* ordered Si0.5Ge0.5 [Imm2], neutral vacancy on the germanium sublattice (VGe) (next to 3 Ge and 1 Si), Ge-rich environment, 32 atoms per supercell: DFT (PBEsol) defect formation energy 2.61 eV
* YNi3AlB [P6/mmm], neutral vacancy on the yttrium sublattice (VY) (next to 6 Al, 12 Ni and 2 Y), 36-atom supercell, referenced to the pure elements: DFT (r2SCAN) defect formation energy 1.41 eV
* Ti3VC3 [Cmcm], (001) slab, 10.8 Å slab: DFT (r2SCAN) workfunction 4.01 eV
* O3-sodium cobalt oxide [R-3m], (11-20) slab, 7.2 Å slab: DFT (r2SCAN) (remark: doubtful: the run may have ended in a false, metastable or unconverged electronic or spin state) average nearest-neighbor distance 1.993 angstrom, separation of the film's two opposite outermost atomic planes 6.512 angstrom, shortest interatomic contact 1.788 angstrom
* HfSTe [P3m1]: TM density of states N(E) averaged over approximately EF ± 0.4 eV 0.232 states/eV per atom
* Mg7Sb [Fm-3m], Cd substituting for Mg (next to 12 Mg), 1 in 28: SOGGA density of states N(E) averaged over approximately EF ± 0.4 eV 0.384 states/eV per atom
* palmierite-type strontium orthovanadate: TM calculated widest gap in the density of states around EF 3.817 eV, calculated HOMO-LUMO energy gap ΔEHL 3.817 eV; vs measured: optical gap 3.85 eV (rhombohedral, fundamental absorption boundary, optical absorption)
* Ti3NbNi4 [I4mm]: RPA@r2SCAN ΔEf -0.25 eV atom⁻¹
* ordered In0.875Ga0.125As0.125Sb0.875 [P1], neutral vacancy on the indium sublattice (VIn) (site 5 of 7), calculated in a cell of 48 atoms: PBEsol0 (remark: doubtful) net spin magnetisation per cell 0.000 μ_B, largest atomic spin magnetic moment 0.027 μ_B
* TiTa2NbMo4 [R-3m], (11-20) surface, 6.8 Å film: HSE12 calculated E_gap 0.00 eV
* CoNi5 [Amm2], Pd substituting for Ni (site 5 of 5), 1 in 30: r2SCAN+rVV10 density of states N(E) averaged over approximately EF ± 0.4 eV 1.244 states/eV per atom, spin polarization near the Fermi level -76.35 %, net spin magnetisation per cell 32.25 μ_B, largest atomic spin magnetic moment 2.049 μ_B
* Ta2MoCo [P4/mmm], (110) slab, 4.5 Å slab: DFT (PBEsol) calculated E_gap 0.00 eV